Within a collision-limit estimate on r2SCAN-D4//PBE0-D3(BJ), the gas-phase reaction Ti(SiCl3)(NMe2)3 → Ti(NMe2)3 + SiCl3 (remark: not checked against measurements) is found to have a log10 of the upper limit to the high-pressure-limit rate constant (s⁻¹) at 200 °C of -11.2, a log10 of the upper limit to the high-pressure-limit rate constant (s⁻¹) at 300 °C of -5.7 and a log10 of the upper limit to the high-pressure-limit rate constant (s⁻¹) at 400 °C of -1.9.
the gas-phase reaction CrO2Cl2 → CrOCl2 + O was studied in a collision-limit estimate on CCSD(T)//PBE0-D3(BJ) (remark: not checked against measurements; the program warned about an electronic state; a large T1 diagnostic), where its log10 of the upper limit to the high-pressure-limit rate constant (s⁻¹) at 200 °C equals -25.0, its log10 of the upper limit to the high-pressure-limit rate constant (s⁻¹) at 300 °C equals -17.4 and its log10 of the upper limit to the high-pressure-limit rate constant (s⁻¹) at 400 °C equals -12.1.
Within a collision-limit estimate on r2SCAN-D4//PBE0-D3(BJ), the gas-phase reaction MgCl(OSiMe3) → MgCl + OSiMe3 (remark: not checked against measurements) is found to have a log10 of the upper limit to the high-pressure-limit rate constant (s⁻¹) at 200 °C of -31.3, a log10 of the upper limit to the high-pressure-limit rate constant (s⁻¹) at 300 °C of -22.6 and a log10 of the upper limit to the high-pressure-limit rate constant (s⁻¹) at 400 °C of -16.5.
the gas-phase reaction W(OEt)6 → W(OEt)5 + OEt was studied in a collision-limit estimate on PBE0-D3(BJ) (remark: not checked against measurements), where its log10 of the upper limit to the high-pressure-limit rate constant (s⁻¹) at 200 °C equals -11.7, its log10 of the upper limit to the high-pressure-limit rate constant (s⁻¹) at 300 °C equals -6.0 and its log10 of the upper limit to the high-pressure-limit rate constant (s⁻¹) at 400 °C equals -2.0.
the gas-phase reaction GeH3I → GeH3 + I was studied in a collision-limit estimate on r2SCAN-D4//PBE0-D3(BJ) (remark: not checked against measurements), where its log10 of the upper limit to the high-pressure-limit rate constant (s⁻¹) at 200 °C equals -13.2, its log10 of the upper limit to the high-pressure-limit rate constant (s⁻¹) at 300 °C equals -8.1 and its log10 of the upper limit to the high-pressure-limit rate constant (s⁻¹) at 400 °C equals -4.5.
the gas-phase reaction [Mg(SH)2]2 → 2 Mg(SH)2 was studied in a collision-limit estimate on PBE0-D3(BJ) (remark: not checked against measurements), where its log10 of the upper limit to the high-pressure-limit rate constant (s⁻¹) at 200 °C equals -1.8, its log10 of the upper limit to the high-pressure-limit rate constant (s⁻¹) at 300 °C equals 1.8 and its log10 of the upper limit to the high-pressure-limit rate constant (s⁻¹) at 400 °C equals 4.3.
Within a collision-limit estimate on r2SCAN-D4//PBE0-D3(BJ), the gas-phase reaction Bi(OSiMe3)3 → Bi(OSiMe3)2 + OSiMe3 (remark: not checked against measurements) is found to have a log10 of the upper limit to the high-pressure-limit rate constant (s⁻¹) at 200 °C of -16.7, a log10 of the upper limit to the high-pressure-limit rate constant (s⁻¹) at 300 °C of -10.1 and a log10 of the upper limit to the high-pressure-limit rate constant (s⁻¹) at 400 °C of -5.5.
Within a collision-limit estimate on r2SCAN-D4//PBE0-D3(BJ), the gas-phase reaction ScCl2(SMe) → ScCl2 + SMe (remark: not checked against measurements) is found to have a log10 of the upper limit to the high-pressure-limit rate constant (s⁻¹) at 200 °C of -21.0, a log10 of the upper limit to the high-pressure-limit rate constant (s⁻¹) at 300 °C of -14.2 and a log10 of the upper limit to the high-pressure-limit rate constant (s⁻¹) at 400 °C of -9.3.